AlWTi2 (No. 123), neutral vacancy on the Al sublattice (V_Al), 32 atoms per supercell, pure elements as reference; r2SCAN+SOC; formation energy E_f: 3.17 eV
ZrBi2CaO6 (No. 146), neutral Ca interstitial (Ca_i), 30 atoms per supercell, pure elements as reference; SevenNet-l3i5 (machine-learned potential); formation energy E_f: 0.38 eV
NiCu3 (I4/mmm), neutral Cu-on-Ni antisite, 32-atom cell, Cu-rich; vdW-DF2 (remark: doubtful: it includes the strain energy of another functional's geometry); formation energy E_f: 0.52 eV
Y6Rh5Ga (C2/m), neutral Y vacancy (next to 2 Ga, 6 Rh and 6 Y), 24-atom cell, from the pure elements; DFT (r2SCAN); formation energy E_f: 1.78 eV
Ba2LaTi2O7 (I4/mmm), neutral Ba vacancy, 24-atom cell, from the pure elements; DFT (r2SCAN) (remark: doubtful: it includes the strain energy of another functional's geometry); formation energy E_f: 2.05 eV
RbHgTlCl6 (P312), neutral Li interstitial, 27-atom cell, from the pure elements; DFT (r2SCAN); formation energy E_f: -2.31 eV
RbTaSBr4 (C2), neutral Br vacancy (2-fold site), 28-atom cell, from the pure elements; r2SCAN+D3(BJ); formation energy E_f: 2.99 eV
ordered Hf0.5Ti0.5WO4 (No. 44), neutral vacancy on the O sublattice (V_O) (site 1 of 4), 36 atoms per supercell, pure elements as reference; DFT (r2SCAN); formation energy E_f: 5.91 eV
In2Au3Sb (No. 12), neutral Sb antisite on the Au site (Sb_Au) (site 2 of 2), 36 atoms per supercell, pure elements as reference; DFT (r2SCAN) (remark: doubtful); formation energy E_f: 1.04 eV
Al6CoRu5 (No. 123), neutral vacancy on the Ru sublattice (V_Ru) (site 3 of 3), 24 atoms per supercell, pure elements as reference; hybrid DFT (HSE06) (remark: doubtful: it includes the strain energy of another functional's geometry); formation energy E_f: 1.50 eV
VNi2Al3 (P4/mmm), neutral N interstitial, 24-atom cell, from the pure elements; DFT (r2SCAN) (remark: doubtful: two programs disagree under PBEsol); formation energy E_f: -1.67 eV
La8Ge3AsTe4 (No. 166), neutral vacancy on the Te sublattice (V_Te) (site 2 of 2), 32 atoms per supercell, pure elements as reference; r2SCAN+rVV10; formation energy E_f: 4.67 eV
ZnCuPd3 (No. 63), neutral vacancy on the Zn sublattice (V_Zn), 30 atoms per supercell, pure elements as reference; DFT (PBEsol); formation energy E_f: 2.66 eV
CdO (P63mc), neutral Cd vacancy (site 1 of 2), 32-atom cell, O-rich; MACE-MPA-0 (machine-learned potential); formation energy E_f: 2.11 eV
CaPd7 (Fm-3m), neutral Ca vacancy, 32-atom cell, Pd-rich; BEEF-vdW; formation energy E_f: 0.94 eV
ZnHg2Cd3S6 (No. 156), neutral vacancy on the Hg sublattice (V_Hg) (site 2 of 2), 48 atoms per supercell, pure elements as reference; DFT (PBEsol) (remark: doubtful); formation energy E_f: 2.32 eV